Calculated properties

- anatase TiO2 supercell of 8 formula units with 2 Y substituting for Ti and 2 Cl for O, lowest arrangement found, stress-free, space group P-1, the ideal anatase cell's axes a ≤ b: PBEsol on r²SCAN+rVV10 geometries (remark: this method missed its lab check; functionals give different forms of the anatase cell) optical dielectric constant along the a axis 5.55, high-frequency dielectric constant along b 5.12, ε^∞_cc 5.07